{"formula": "ZnSiN2", "sg": "R3m", "case": "Ga substituting for Si, under -1.6% of biaxial strain in the (0001) plane (on the ordered crystal's own axes), 1 in 7", "xc": "DFT-PBEsol", "remark": "doubtful: it includes the strain energy of another functional's geometry", "substitution energy E_sub [eV]": 1.05}
{"formula": "monoclinic HfZrGe2O8", "sg": "C2, monoclinic", "case": "indium replacing germanium (site 1 of 2), 1 of 4 replaced", "xc": "TPSS", "remark": "doubtful: it includes the strain energy of another functional's geometry", "substitution energy E_sub [eV]": 3.07}
{"formula": "Hf3CN2", "sg": "C2/c", "case": "O substituting for N (site 1 of 2), 1 in 12", "xc": "SevenNet-l3i5 (machine-learned potential)", "substitution energy E_sub [eV]": -1.09}
{"formula": "trigonal ZnAl2", "sg": "P-3m1, trigonal", "case": "nickel replacing zinc, -3% (0001) biaxial strain ({111} of the parent cubic lattice), 1 out of 9 replaced", "xc": "PET-OMat-S (machine-learned potential)", "substitution energy E_sub [eV]": -0.77}
{"formula": "rhombohedral Pd4Al3Ge", "sg": "R3, rhombohedral", "case": "silicon replacing germanium, 1 of 4 replaced", "xc": "DFT-r2SCAN", "remark": "doubtful: it includes the strain energy of another functional's geometry", "substitution energy E_sub [eV]": -0.36}
{"formula": "trigonal GeSi3C3Sn", "sg": "P3m1, trigonal", "case": "antimony replacing germanium, 1 of 4 replaced", "xc": "RPBE", "remark": "doubtful: it includes the strain energy of another functional's geometry", "substitution energy E_sub [eV]": 0.99}
{"formula": "GePtS2Se2", "case": "iodine replacing selenium in a sheet, 1 of 12 replaced", "xc": "PET-OMat-S (machine-learned potential)", "substitution energy E_sub [eV]": 0.49}
{"formula": "rhombohedral YSc4N5", "sg": "R-3m, rhombohedral", "case": "carbon replacing nitrogen (site 2 of 3), 1 of 15 replaced", "xc": "DFT-PBEsol", "remark": "doubtful: it includes the strain energy of another functional's geometry", "substitution energy E_sub [eV]": 4.46}
{"formula": "orthorhombic Nb2WCN2", "sg": "Amm2, orthorhombic", "case": "tantalum replacing niobium (next to 2 C and 4 N), 1 of 10 replaced", "xc": "DFT-PBEsol", "substitution energy E_sub [eV]": -0.04}
{"formula": "monoclinic GaAlO3", "sg": "Cm, monoclinic", "case": "titanium replacing gallium (4-fold site), 1 of 6 replaced", "xc": "DFT-PBE", "remark": "doubtful: it includes the strain energy of another functional's geometry", "substitution energy E_sub [eV]": -1.46}
{"formula": "tetragonal YPtGa3", "sg": "I-4m2, tetragonal", "case": "zinc replacing gallium (5-fold site), 1 of 15 replaced", "xc": "DFT-PBEsol", "substitution energy E_sub [eV]": 0.39}
{"formula": "titanium disulphide", "case": "phosphorus replacing sulfur in a sheet, 1 of 24 replaced", "xc": "PET-MAD-S 1.6 (machine-learned potential)", "substitution energy E_sub [eV]": 2.33}
{"formula": "trigonal SiGe11", "sg": "P3m1, trigonal", "case": "gallium replacing silicon, 1 of 4 replaced", "xc": "r2SCAN+rVV10", "remark": "doubtful: it includes the strain energy of another functional's geometry", "substitution energy E_sub [eV]": -0.15}
{"formula": "alpha-Si3N4", "sg": "P31c", "case": "C substituting for N (site 1 of 4), 1 in 16", "xc": "DFT-PBE", "remark": "doubtful", "substitution energy E_sub [eV]": 3.42}
{"formula": "monoclinic Al3B5N8", "sg": "Cm, monoclinic", "case": "germanium replacing aluminum (site 1 of 3), 1 of 6 replaced", "xc": "DFT-PBE", "remark": "doubtful: it includes the strain energy of another functional's geometry", "substitution energy E_sub [eV]": 4.55}
{"formula": "NaLiTa2O6", "sg": "R3", "case": "Sn substituting for Ta (site 2 of 2), 1 in 8", "xc": "DFT-PBE", "remark": "doubtful: it includes the strain energy of another functional's geometry", "substitution energy E_sub [eV]": 7.44}